Computed values

When the reaction La(OiPr)3* → La vacancy + La(OiPr)3(g) at a top La atom (originally bonded to 8 Cl) on (10-10) surface of LaCl<sub>3</sub> (1.96 nm² cell) is calculated with RPBE//r2SCAN+rVV10 (remark: not checked against measurements), the energy to desorb the etch product is 0.79 eV.
When F<sub>S</sub> in galena (PbS) is calculated with DD-RSH-CAM (remark: a further charge may be stable; this method missed its lab check), the highest thermodynamically stable charge state is 1 e and the lowest stable defect charge state is 0.00 e.
We ran r2SCAN on an ordered alloy formed by replacing 1 out of every 16 W atoms with Li in W (#229) (neutral W15Li cell of symmetry Pm-3m, in tension along [100], other stresses relaxed) and found that its transverse strain perpendicular to the loading direction and to [010] at 15% tensile strain is -4.5 % and its transverse strain perpendicular to the loading direction and to [010] at 17.5% tensile strain is -5.5 %.
We ran r2SCAN on beryllium diffusion by exchange with a vacancy in Zr (#194) (on Zr's site, paired with a vacancy of Zr) (remark: this method missed its lab check on differences between solutes) and found that its diffusion activation energy at the equilibrium vacancy concentration is 3.28 eV and its activation energy for diffusion with a frozen-in vacancy concentration is 0.99 eV.
We ran ωB97X-D3(BJ) on the gas-phase conversion of WBr5 to W(CH3CH2O)Br4 via protonolysis by CH3CH2OH with release of HBr and found that its activation entropy at 298 K and 1 bar relative to the separated reactants on the doublet surface is -175.7 J/(mol K) and its zero-point energy correction to the activation enthalpy from separated reactants (doublet pathway) is -11.1 kJ mol⁻¹.
When MgZnO<sub>2</sub>:Ga (Pmc2₁, No. 26) with Ga substituting for 3.12% of the Mg (6.6×10²⁰ cm⁻³) (ordered alloy, periodic array of neutral dopants, at the undoped r2SCAN lattice, no spin-orbit coupling) is calculated with r2SCAN (remark: not checked against measurements), the E<sub>V</sub>(doped) − E<sub>V</sub>(undoped) with the host cores aligned is -0.016 eV, the retained spectral weight at the valence band maximum (VBM) is 97 %, the atom-projected weight of Ga at the valence band edge E<sub>V</sub> is 0.0 %, the energy shift of the bottom of the conduction band on doping, with the cores of the host atoms lined up is -0.098 eV, the spectral weight retained by the conduction band edge is 98 % and the Ga contribution to the conduction band minimum is 2.3 %.
When the gas-phase dissociative ionization e⁻ + Si(OMe)3(dmp) → Si(OMe)3 + dmp⁺ (rearranged) + 2 e⁻ (dmp: 3-dimethylaminopropyl) is calculated with PBE0-D3(BJ)//ωB97X-D3(BJ) (remark: not checked against measurements), the thermodynamic threshold energy at 0 K is 8.88 eV.
When a nearest-neighbor Si<sub>Y</sub>–Zr<sub>Y</sub> pair in cubic Y<sub>2</sub>O<sub>3</sub> (#206) (charge +1, spin 1/2, on the Y site with 6 O at a mean 2.28 Å and the Y site with 6 O at a mean 2.28 Å, about C1 symmetry, nucleus: O with 3 Y at 2.25 to 2.28 Å and 1 Zr at 2.27 Å, 2.27 Å from the atom with the most spin) is calculated with HSE06 (remark: this charge is never the stable one), the ¹⁷O HFC principal value A<sub>ii</sub> (lowest in magnitude) is -7.87 MHz, the ¹⁷O HFC principal value A<sub>ii</sub> (second largest in magnitude) is -8.26 MHz, the principal component of A(¹⁷O) with the largest absolute value is -21.4 MHz and the core contribution to the ¹⁷O Fermi contact term is 2.76 MHz.
We ran rev-vdW-DF2//r2SCAN+rVV10 on the etch step (*N)2Si(OH)2 + H2O(g) + H2O(g) → (*N)Si(OH)3 + *NH + H2O(g) (H2O breaking the Si-N back bond, with a second H2O as the proton's relay; once the site has reacted with 1 H2O) on amorphous Si<sub>3</sub>N<sub>4</sub> functionalized with NH<sub>2</sub> (4.3/nm²) and NH (4.3/nm²) (at the Si that starts bonded to O at 1.63, O at 1.66, N at 1.75 and N at 1.79 Å, whose 1.75 Å bond breaks, 1.16 nm² cell) (remark: not checked against measurements; a better way to the gas may need less; its edge-sharing tetrahedra may be unusually reactive; one patch of a glass that a learned potential made; one site of one small amorphous model; the surface is metastable, as it has a lower form) and found that its E<sub>des</sub> of the gaseous product is 0.33 eV.
When an O atom (bonded to 1 Ga and 2 Zn; to 2 Ga and 1 Zn without the defect; 2.36 Å from the defect) at an O vacancy (charge +2; the missing O was bonded to 2 Ga and 1 Zn; nearest metals Ga at 1.6 Å, Ga at 2.0 Å, Zn at 2.0 Å, Zn at 3.0 Å and Zn at 3.4 Å) in amorphous oxide of Ga and Zn in the atomic ratio 1:1 is calculated with r2SCAN (remark: not checked against measurements; a learned potential made the glass; includes a lasting rearrangement of the glass; without the cell's charged background, about 0.2 eV higher per unit of positive charge; with the core hole its sign may differ), the O 1s BE shift (initial state only) vs. mean O BE of the defect-free film is -0.40 eV and the O 1s BE shift (initial state only, same atom, defective minus pristine) is -0.04 eV.
When Si-substituted Hf<sub>0.75</sub>Zr<sub>0.25</sub>O<sub>2</sub> with the tetragonal P42/nmc structure and an Si cation fraction of 3.12% (stress-free, one quasi-random Hf23Zr8SiO64 cell) is calculated with LDA (remark: not checked against measurements; the tetragonal cell is distorted, and is tetragonal only on average), the min(a<sub>pc</sub>, b<sub>pc</sub>, c<sub>pc</sub>) is 5.010 Å, the intermediate axis length of the pseudocubic unit cell is 5.019 Å and the longest pseudocubic lattice constant is 5.129 Å.
When a nearest-neighbor N<sub>O</sub>–Nb<sub>Hf</sub> pair in m-HfO<sub>2</sub> (charge -1, spin 1/2, on the O site with 4 Hf at a mean 2.20 Å, about C1 symmetry, nucleus: O with 3 Hf at 2.14 to 2.21 Å and 1 Nb at 2.19 Å, 2.19 Å from the atom with the most spin) is calculated with r2SCAN on HSE06 geometries, the ¹⁷O NQCC is -1.44 MHz and the integrated spin magnetization in the atom's Voronoi volume is 0.038 electrons.
When the decomposition of surface-bound N$_{2}$H$_{4}$ to surface-bound NH$_{2}$NH and H on Mo(321) with 2.7 coadsorbed CH$_{2}$CHCH$_{2}$ per nm² (1.11 nm² of surface per periodic cell) is calculated with rev-vdW-DF2 (remark: this method missed its lab check on clean surfaces' barriers; any barrier to entering the layer is left out), the TS energy vs. gas-phase reactant is -0.95 eV.
We ran r2SCAN+rVV10 on Mg/W co-doped rocksalt AlN with 25% Mg and 8.33% W on the cation sites (stress-free, one quasi-random Al32Mg12W4N48 cell) and found that its effective coordination number of N is 5.7 and its mean N bond length is 2.055 Å.
We ran PBEsol on r2SCAN geometries on Co interstitial in a-Al<sub>2</sub>SiO<sub>5</sub> (charge 0, mean over cells) (remark: not checked against measurements; a learned potential made the glass) and found that its barrier to diffuse 10 Å from its lowest-energy site is 2.05 eV.
We ran LAK on r2SCAN geometries on an In atom (bonded to 4 O; 3.95 Å from the defect) at interstitial H (charge -1; as H on metal; nearest metals In at 1.8 Å, In at 2.3 Å, In at 2.4 Å, In at 3.6 Å and In at 3.7 Å) in amorphous oxide of In and Zn in the atomic ratio 5:1 (remark: such values missed their lab check, which had only other elements; a learned potential made the glass; usually not the lowest form at this charge; includes a lasting rearrangement of the glass) and found that its ¹¹⁵In NMR quadrupolar coupling parameter C_Q is 235 MHz.
We ran detailed balance with unit sticking on optB88-vdW//rev-vdW-DF2 on Ir(100) with adsorbed CH<sub>4</sub> (remark: the same calculation in rev-vdW-DF2 missed its lab check on binding energies) and found that its log₁₀ of the desorption rate coefficient in s⁻¹ at 200 °C is 10.8, its log₁₀ of the desorption rate coefficient in s⁻¹ at 300 °C is 11.0 and its log₁₀ of the desorption rate coefficient in s⁻¹ at 400 °C is 11.1.
We ran HISS on a nearest-neighbor N<sub>O</sub>–H<sub>i</sub> pair in zincite (ZnO) (net spin 1 μB at charge +1 and 0 μB at charge 0, in a metastable form at charge +1) (remark: the carrier changes its orbital on the way; one vibration describes it poorly; from an extrapolated curve; such barriers missed their lab check, and real ones can be far lower) and found that its classical thermal barrier for hole capture from the 1D configuration-coordinate model, starting charge state 0 is 0.04 eV.
We ran HSE06 ΔSCF on a Si atom (bonded to 1 H at 1.48 Å, 2 Si at 2.32 to 2.33 Å and 1 Ge at 2.38 Å; bonded to the added H; 1.6 Å into the Si0.75Ge0.25 from the Si0.75Ge0.25/SiO2 interface at the channel's upper face) at a Si vacancy with added 2 H (charge -1; spin moment 1 μB; 2.5 Å into the Si0.75Ge0.25 from the Si0.75Ge0.25/SiO2 interface at the channel's upper face) in a stack of HfO<sub>2</sub>/SiO<sub>2</sub> on Si<sub>0.75</sub>Ge<sub>0.25</sub>(001) pseudomorphically strained to Si (remark: atoms' shifts narrowly missed their lab check; one small model of the interface; the alloy is an ordered stand-in; the mean of any spin-split line; the frozen core made Si's shifts 12% too large in test molecules) and found that its Si 2p binding energy shift referenced to the average in the interior of defect-free Si<sub>0.75</sub>Ge<sub>0.25</sub> is -0.43 eV.
When As on O's site in Dy2O3 (Ia-3) is calculated with r2SCAN, the shortest As–O bond length, q = +7 is 1.74 Å and the As displacement from the ideal lattice site, charge state +7 is 2.26 Å.
We ran HSE06 on interstitial H in amorphous In-Hf-Zn oxide (In:Hf:Zn = 3:1:2) (145-atom sample no. 6) (remark: a learned potential made the glass; not checked against measurements; the RPA puts such levels lower in energy) and found that its (+1/-1) transition level below the conduction band minimum (most stable site for each charge state, hydride only for charge -1) is -0.81 eV and its E<sub>CBM</sub> − ε(+1/-1), each charge state in its own ground-state site is -0.21 eV.
We ran r2SCAN on the recoil ejection of SiH from the surface of (100)-oriented Si slab with a 2×1 reconstruction and every dimer atom singly terminated by H (kick 50° from the outward normal at a random open azimuth to the group SiH as a whole, which has 3 Si-Si bonds to the surface and whose Si lies 1.39 Å below the highest atom, 1.18 nm² cell at 0 K) (remark: this method missed its lab check on differences between elements' cohesive energies) and found that its frozen-geometry removal energy E<sub>rem</sub> of neutral SiH is 7.10 eV.
When α-In<sub>2</sub>Se<sub>3</sub>-type monolayer In<sub>2</sub>Se<sub>2</sub>Te (Se-In-Se-In-Te, bottom to top) (relaxed from a polar start, fourfold metal below and sixfold above) is calculated with PBEsol (remark: not checked against measurements; rough, as the gap is nearly or fully closed), the valence band maximum with respect to the top-surface vacuum level is -5.288 eV and the energy of the conduction band bottom with the top-side vacuum level set to zero is -5.292 eV.
When Ge_Al at the perfect basal screw dislocation in AlN (#186) (Burgers vector 1/3⟨11-20⟩, line along ⟨11-20⟩, core structure: shuffle set, in the middle of a six-membered ring, one defect per 12.4 Å of line) is calculated with r2SCAN, the nearest-neighbor distance of Ge in bulk, q = +1 is 1.87 Å and the net charge on the germanium atom from Löwdin population analysis, for the bulk defect with total charge +1 is 1.27 e.
When Ta_Si substitutional defect at a 30° Shockley partial with Si core in SiC (#216) (Burgers vector 1/6⟨112⟩, line along ⟨110⟩, glide plane (111), core structure: glide set, with its core atoms paired along the line, one defect per 12.3 Å of line) is calculated with HSE06 on r2SCAN geometries (remark: the same calculation in r2SCAN missed its lab check in Si), the E<sub>b</sub> to the dislocation (E<sub>b</sub> > 0 attractive), E<sub>F</sub> − E<sub>VBM</sub> = 0.77 eV is 0.72 eV and the E<sub>b</sub> to the dislocation (E<sub>b</sub> > 0 attractive), E<sub>F</sub> − E<sub>VBM</sub> = 2.23 eV is 0.76 eV.
When a vacant Si site near the interface of SiO<sub>2</sub> on 4H-SiC(11-20) (2.3 Å into the 4H-SiC from interface 1, at a site bonded to 4 C) is calculated with HSE06 (remark: one site in one model; the defect moves or rebonds away from this site; this method missed its lab check), the -1/-2 CTL referenced to the 4H-SiC VBM is 2.92 eV, the E<sub>C</sub> − E(-1/-2) for 4H-SiC is 0.21 eV, the -1/-2 trap level above the valence band edge of amorphous SiO<sub>2</sub> is 5.32 eV and the (-1/-2) charge transition level below the CBM of amorphous SiO<sub>2</sub> is 2.15 eV.
When an O atom (bonded to 2 In and 2 Zn; 3.48 Å from the defect) at interstitial H (charge -1; as a hydroxyl; nearest metals Zn at 2.4 Å, Zn at 2.4 Å, Zn at 2.4 Å, Ga at 2.6 Å and In at 2.7 Å) in non-crystalline In–Ga–Zn oxide with [In]:[Ga]:[Zn] = 5:1:6 is calculated with r2SCAN (remark: such values missed their lab check; a learned potential made the glass; it may ionize in a larger cell; metals trap two of the electrons, and in HSE06 such forms are almost never as stable as charge +1; includes a lasting rearrangement of the glass; the sign means little, as η is near 1), the C_Q(¹⁷O) is -0.81 MHz and the quadrupole asymmetry parameter η is 0.98.
When the amorphous oxide of In and Ga in the atomic ratio 1:5 (defect-free, quenched sample 4) is calculated with HSE06 ΔSCF on r2SCAN geometries (remark: such values missed their lab check; a learned potential made the glass), the change in the mean O 1s − In 3d binding energy difference relative to crystalline In<sub>2</sub>O<sub>3</sub> is 0.25 eV and the change in the average O 1s − Ga 2p binding energy difference relative to crystalline β-Ga<sub>2</sub>O<sub>3</sub> is -0.18 eV.
When a Si dangling bond (backed by three N) near the interface of Si3N4 on GaN(1-100) (4.5 Å into the amorphous Si3N4 from interface 1) is calculated with HSE06 (remark: one site in one model), the net spin polarization N↑ − N↓ in charge state -1 is 0.00 Bohr magnetons, the shortest bond distance from the Si atom, to a neighbouring N, charge state -1 is 1.762 Å and the q<sub>IAO</sub>(Si), charge state -1 is 0.66 e.
We ran ωB97M-V/C-PCM//B3LYP-D4 on the aqueous oxidation of the Si-Si bond of SiH2-SiH2 in the ring SiH2(SiH2)5 (a cluster model of amorphous silicon) by peracetic acid (3 further explicit waters, etchant at 1 mol/L, one-step oxidation) (remark: this method missed its lab check) and found that its largest free energy barrier at 25 °C measured from the reactants or any preceding minimum is 128.0 kJ mol⁻¹ and its log10 k (Eyring, per bond, k in s⁻¹, 25 °C, 1 M etchant) is -9.6.
When a Si atom (in Cl3Si; bonded to 3 Cl, and to O of the surface) of the adsorbed product of the step O-H* + SiCl4 → O-SiCl3* + HCl on Ge(100)-(2×1) slab with one OH at the same end of every dimer in a row and one H at the opposite end (coverage 0.78 per nm²) is calculated with r2SCAN on r2SCAN+rVV10 geometries (remark: the product may have lower forms), the ground-state QTAIM charge of Si is 3.00 e, the Bader charge of Si with the core hole (hole charge included) is 2.63 e and the increase in the adsorbate's Bader electron population with the core hole (an overestimate of the charge transfer) is 0.33.
When a nearest-neighbor Mg<sub>In</sub>–Ti<sub>In</sub> pair in c-In<sub>2</sub>O<sub>3</sub> (charge +1, spin 1/2, on the In site with 6 O at a mean 2.18 Å and the In site with 6 O at a mean 2.19 Å, about C1 symmetry, nucleus: Ti with 6 O at 1.93 to 2.06 Å, part of the defect, 1.93 Å from the atom with the most spin) is calculated with r2SCAN on HSE06 geometries (remark: a lower, rearranged state exists), the integrated spin magnetization in the atom's Voronoi volume is -0.048 electrons.